PET-OMat-S+D3(BJ) (machine-learned potential) gives S1 Se5 Sn3 (space group P31m, no. 157) a lowest optical phonon at the zone centre (negative if imaginary) of 60.52 cm⁻¹.
SevenNet-l3i5 (machine-learned potential) predicts that C1 Ge1 Si3 (space group Cm, no. 8) (remark: doubtful: it relaxed to a cell whose proportions differ from the given one's by over 8%) has a lowest optical phonon at the zone centre (negative if imaginary) of 94.85 cm⁻¹.
PET-OMat-S (machine-learned potential) predicts that Ge2 Ni1 Pd1 (space group P2_1/m, no. 11) has a lowest optical phonon at the zone centre (negative if imaginary) of 86.08 cm⁻¹.
PBEsol gives Ag1 Cu1 Ti2 (space group P4mm, no. 99) a lowest optical phonon at the zone centre (negative if imaginary) of 154.0 cm⁻¹.
PBE+D3(BJ) gives Ga1 In1 Se2 (space group P-3m1, no. 164) a lowest optical phonon at the zone centre (negative if imaginary) of 17.83 cm⁻¹.
MACE-MPA-0+D3(BJ) (machine-learned potential) predicts that Cd3 Hg2 S4 Se1 (space group R3m, no. 160) has a lowest optical phonon at the zone centre (negative if imaginary) of 16.51 cm⁻¹.
MACE-MPA-0 (machine-learned potential) predicts that Fe2 Ni1 Ru1 (space group P4/mmm, no. 123) has a lowest optical phonon at the zone centre (negative if imaginary) of 135.7 cm⁻¹.
PBE predicts that As1 Co1 Cu1 Ga1 (space group Pmn2_1, no. 31) has a lowest optical phonon at the zone centre (negative if imaginary) of 89.57 cm⁻¹.
PET-MAD-S 1.6 (machine-learned potential) predicts that Ir1 Si2 Ti1 (space group P2_1/m, no. 11) has a lowest optical phonon at the zone centre (negative if imaginary) of 90.07 cm⁻¹.
MACE-MPA-0 (machine-learned potential) gives As3 Nb2 P1 (space group C2/m, no. 12) a lowest optical phonon at the zone centre (negative if imaginary) of 68.98 cm⁻¹.
PBEsol gives S1 Se4 Zn5 (space group I-4m2, no. 119) a lowest optical phonon at the zone centre (negative if imaginary) of -52.50 cm⁻¹.
PET-OMat-S (machine-learned potential) gives Co1 Fe3 Ni1 Pd1 (space group Cm, no. 8) a lowest optical phonon at the zone centre (negative if imaginary) of 119.6 cm⁻¹.
PBE predicts that B4 Ru1 Zn1 (space group Pmm2, no. 25) has a lowest optical phonon at the zone centre (negative if imaginary) of 84.78 cm⁻¹.
PET-MAD-S 1.6+D3(BJ) (machine-learned potential) predicts that In2 Se1 Te1 (space group R3m, no. 160) has a lowest optical phonon at the zone centre (negative if imaginary) of 35.10 cm⁻¹.
PET-OMat-S (machine-learned potential) gives Ca2 Cd1 Pd1 (space group Amm2, no. 38) a lowest optical phonon at the zone centre (negative if imaginary) of 74.32 cm⁻¹.
rVV10 predicts that GeBi2Te4 (space group R3m) has a lowest optical phonon at the zone centre (negative if imaginary) of 32.87 cm⁻¹.
PET-OMat-S+D3(BJ) (machine-learned potential) gives Bi1 S1 Sb1 Te2 (space group R3m, no. 160) a lowest optical phonon at the zone centre (negative if imaginary) of 48.42 cm⁻¹.
SevenNet-0 (machine-learned potential) predicts that B2 Cr1 Mo1 (space group I4_1md, no. 109) has a lowest optical phonon at the zone centre (negative if imaginary) of 101.0 cm⁻¹.
PBEsol predicts that Ni1 Pd1 Si2 (space group Pmmn, no. 59) has a lowest optical phonon at the zone centre (negative if imaginary) of 96.58 cm⁻¹.
PBEsol gives Al1 Cu3 In2 O6 (space group C2/m, no. 12) a lowest optical phonon at the zone centre (negative if imaginary) of 79.75 cm⁻¹.
PET-OMat-S (machine-learned potential) predicts that GaVGe2 (space group P3m1) has a lowest optical phonon at the zone centre (negative if imaginary) of 24.73 cm⁻¹.
PBE gives Hg1 Pd2 Pt1 (space group C2/m, no. 12) a lowest optical phonon at the zone centre (negative if imaginary) of 77.58 cm⁻¹.
PBEsol gives Sb2 Se1 Te2 (space group C2/m, no. 12) a lowest optical phonon at the zone centre (negative if imaginary) of 38.22 cm⁻¹.
MACE-MPA-0+D3(BJ) (machine-learned potential) predicts that Bi4AsTe4Cl (space group C2/m) has a lowest optical phonon at the zone centre (negative if imaginary) of 30.76 cm⁻¹.
PBEsol predicts that In1 N3 Sc1 Y1 (space group I4mm, no. 107) has a lowest optical phonon at the zone centre (negative if imaginary) of 96.60 cm⁻¹.
PBEsol predicts that Co2 Hf1 Si1 (space group P4/mmm, no. 123) has a lowest optical phonon at the zone centre (negative if imaginary) of 121.5 cm⁻¹.
PET-OMAD-S (machine-learned potential) predicts that Ga2CS (space group R3m) has a lowest optical phonon at the zone centre (negative if imaginary) of 100.5 cm⁻¹.
CHGNet 0.3.0 (machine-learned potential) predicts that La2 Ni1 O6 Sn1 (space group P2_1/c, no. 14) has a lowest optical phonon at the zone centre (negative if imaginary) of 64.77 cm⁻¹.
PBEsol gives Pd1 Pt1 Si1 (space group I-4m2, no. 119) a lowest optical phonon at the zone centre (negative if imaginary) of 175.4 cm⁻¹.
MACE-MPA-0 (machine-learned potential) gives Al4 Ni3 (space group C2/m, no. 12) a lowest optical phonon at the zone centre (negative if imaginary) of 117.6 cm⁻¹.
PET-MAD-S 1.6+D3(BJ) (machine-learned potential) gives Mo1 S2 Te2 W1 (space group Cm, no. 8) a lowest optical phonon at the zone centre (negative if imaginary) of 88.46 cm⁻¹.
PET-OMat-S (machine-learned potential) predicts that Sb4 Se3 Te3 (space group C2/m, no. 12) has a lowest optical phonon at the zone centre (negative if imaginary) of 37.19 cm⁻¹.